r2SCAN+D3(BJ)-ATM gives Zn2SnSiAs2P2 [P1, No. 1] a formation energy of -0.29 eV/atom.